Simulation summary

DFT (r2SCAN) predicts that SrYCuSe<sub>2</sub>S (Cmcm) (at 300 kelvin) has a phonon frequency below which 50% of the heat is carried for a grain size of 100 nm of 57 cm^-1 and a phonon frequency below which 90% of the heat is carried for a grain size of 100 nm of 154 cm^-1.
r²SCAN+rVV10 predicts that AgIn<sub>2</sub>SbTe<sub>2</sub> (Cmc2<sub>1</sub>) (at 300 kelvin) has a phonon frequency below which 50% of the heat is carried for a grain size of 100 nm of 26 cm^-1 and a phonon frequency below which 90% of the heat is carried for a grain size of 100 nm of 72 cm^-1.
r²SCAN+rVV10 gives AsPO4 (Pnma) (at 300 K) a phonon frequency below which 50% of the heat is carried for a grain size of 100 nm of 73 cm^-1 and a phonon frequency below which 90% of the heat is carried for a grain size of 100 nm of 302 cm^-1.
DFT (r2SCAN) predicts that NaTbGeO4 (Pnma) (at 600 K) has a phonon frequency below which 50% of the heat is carried for a grain size of 100 nm of 63 cm^-1 and a phonon frequency below which 90% of the heat is carried for a grain size of 100 nm of 217 cm^-1.
DFT (r2SCAN) predicts that Mg<sub>2</sub>Ge<sub>3</sub>O<sub>8</sub> (C2/m) (at 600 kelvin) has a phonon frequency below which 50% of the heat is carried for a grain size of 100 nm of 100 cm^-1 and a phonon frequency below which 90% of the heat is carried for a grain size of 100 nm of 304 cm^-1.
DFT (r2SCAN) predicts that alpha-Sr3(PO4)2 (R-3m) (at 300 K) has a phonon frequency below which 50% of the heat is carried for a grain size of 100 nm of 90 cm^-1 and a phonon frequency below which 90% of the heat is carried for a grain size of 100 nm of 227 cm^-1.
DFT (r2SCAN) predicts that Cs<sub>2</sub>LiAl<sub>3</sub>F<sub>12</sub> (R-3m) (at 300 kelvin) has a phonon frequency below which 50% of the heat is carried for a grain size of 100 nm of 140 cm^-1 and a phonon frequency below which 90% of the heat is carried for a grain size of 100 nm of 532 cm^-1.
r²SCAN+U predicts that ZnNiPt<sub>2</sub>O<sub>6</sub> (Cmmm) (at 300 kelvin) has a phonon frequency below which 50% of the heat is carried for a grain size of 100 nm of 125 cm^-1 and a phonon frequency below which 90% of the heat is carried for a grain size of 100 nm of 316 cm^-1.
r²SCAN+U predicts that spinel CoCr2O4 (Fd-3m) (at 300 K) has a phonon frequency below which 50% of the heat is carried for a grain size of 100 nm of 134 cm^-1 and a phonon frequency below which 90% of the heat is carried for a grain size of 100 nm of 291 cm^-1.
DFT (r2SCAN) gives DyBi<sub>2</sub>O<sub>4</sub>Br (P4/mmm) (at 600 kelvin) a phonon frequency below which 50% of the heat is carried for a grain size of 100 nm of 63 cm^-1 and a phonon frequency below which 90% of the heat is carried for a grain size of 100 nm of 329 cm^-1.
r²SCAN+U gives Ba<sub>2</sub>Cu<sub>2</sub>NiF<sub>12</sub> (P-1) (at 600 kelvin) a phonon frequency below which 50% of the heat is carried for a grain size of 100 nm of 49 cm^-1 and a phonon frequency below which 90% of the heat is carried for a grain size of 100 nm of 236 cm^-1.
DFT (r2SCAN) gives Ag<sub>2</sub>Cu<sub>2</sub>TeO<sub>6</sub> (C2/m) (at 300 kelvin) a phonon frequency below which 50% of the heat is carried for a grain size of 100 nm of 102 cm^-1 and a phonon frequency below which 90% of the heat is carried for a grain size of 100 nm of 230 cm^-1.
DFT (r2SCAN) gives ZrTeO5 (C2/c) (at 300 K) a phonon frequency below which 50% of the heat is carried for a grain size of 100 nm of 114 cm^-1 and a phonon frequency below which 90% of the heat is carried for a grain size of 100 nm of 255 cm^-1.
r²SCAN+rVV10 gives Sc2TeSe2 (Immm) (at 300 K) a phonon frequency below which 50% of the heat is carried for a grain size of 100 nm of 80 cm^-1 and a phonon frequency below which 90% of the heat is carried for a grain size of 100 nm of 171 cm^-1.
DFT (r2SCAN) gives Cu<sub>2</sub>FeSiS<sub>4</sub> (Pmn2<sub>1</sub>) (at 300 kelvin) a phonon frequency below which 50% of the heat is carried for a grain size of 100 nm of 52 cm^-1 and a phonon frequency below which 90% of the heat is carried for a grain size of 100 nm of 96 cm^-1.
r²SCAN+U gives NiTeO<sub>4</sub> (Imma) (at 600 kelvin) a phonon frequency below which 50% of the heat is carried for a grain size of 100 nm of 80 cm^-1 and a phonon frequency below which 90% of the heat is carried for a grain size of 100 nm of 196 cm^-1.